Computed values

compound, symmetry, system, functional, remark, result
a-SiO2 (4.1 OH/nm²), -, "reaction O-H* + Hf(NMe2)4 → O-Hf(NMe2)3* + HNMe2 (Hf(NMe2)4 = tetrakis(dimethylamido)hafnium) at a full inhibitor layer of acetic acid (bound by AcOH + OH* → C2H3O2* + H2O; 3.4 per nm²), less one molecule per cell,, 1.45 nm² cell, gas at 10 Pa", transition-state theory on HSE06-D3(BJ)//r2SCAN+rVV10, not checked against measurements; one patch of a glass that a learned potential made; the slab has a lower form; with estimated vibrations, kB T² d ln k_des/dT for the gaseous product at 250 °C 0.70 eV; log10 of the rate coefficient for desorption of the gaseous product in s⁻¹ at 250 °C 10.0
SiO2 on Si0.75Ge0.25(001) strained to Si, -, "Si dangling bond (backed by two Si and one Ge, a model of the Pb1 centre) near the interface, 1.0 Å into the Si0.75Ge0.25 from interface 1, total charge 0, reaction: Si-H + H′2 → Si-H′ + HH′", r²SCAN, one path at one site in one model; the same calculation in HSE06 missed its lab check, "initial-state energy EIS referenced to the isolated neutral passivated dangling bond and H2(g) 0.11 eV; E(TS) w.r.t. isolated passivated site (q = 0) + gas-phase H2 2.64 eV; E_final − [E(isolated neutral passivated site) + E(H2, gas)] -0.03 eV"
polar orthorhombic (Pca21) ZrO2 with Sc on 6.25% of the cation sites and compensating vacancies on 1.56% of the O sites, -, "clamped to the polar phase's (001) plane at +2% biaxial strain, in its own lowest orientation, one quasi-random Zr30Sc2O63 cell", r2SCAN+rVV10, not checked against measurements, shortest pseudocubic lattice parameter 5.002 Å; median of the three pseudocubic lattice parameters 5.161 Å; longest pseudocubic lattice parameter 5.365 Å
gas-phase ion-pair formation e⁻ + HfCl2(NMe2)2 → HfCl2(NMe2)⁺ + NMe2⁻ + e⁻, -, -, PBE0-D3(BJ)//ωB97X-D3(BJ), not checked against measurements, minimum energy thermochemically required for the reaction at 0 K 10.41 eV
hafnium zirconium oxide (HfZrO4), #7, "O vacancy (V_O), on the O site with 2 Hf + 1 Zr neighbours at a mean 2.11 Å, net spin 0 μB at charge +2 and 1 μB at charge +1", HSE06, -, "configuration coordinate displacement ΔQ for the +2/+1 transition 3.44 amu^½ Å; largest atom displacement on changing charge state, +2/+1 0.20 Å"
gas-phase ion-pair formation e⁻ + Si(GeH3)(OMe)3 → Si(GeH3)(OMe)2⁺ + OCH3⁻ + e⁻, -, -, r2SCAN-D4//ωB97X-D3(BJ), not checked against measurements, minimum energy thermochemically required for the reaction at 0 K 9.43 eV
zircon (ZrSiO4), -, "N substitutional on O (N_O), charge 0, spin 1/2, about Cs symmetry, nucleus: Zr with 7 O at 2.13 to 2.33 Å and 1 N at 2.28 Å, 2.28 Å from the atom with the most spin", HSE06, the isotropic part lacks core polarization, "b(⁹¹Zr) (axial hf coupling, A∥ = a + 2b) 0.46 MHz"
isolated TiO2(100) slab of 12 cation layers cleaved from bulk anatase (I41/amd), -, bare, r2SCAN+rVV10, not checked against measurements; these methods wrongly put other TiO2 phases below rutile, "formation energy from the bulk rutile polymorph (P42/mnm) 178.6 meV per cation; E_bulk(parent crystal) − E_bulk(rutile, P42/mnm) -4.3 meV per cation"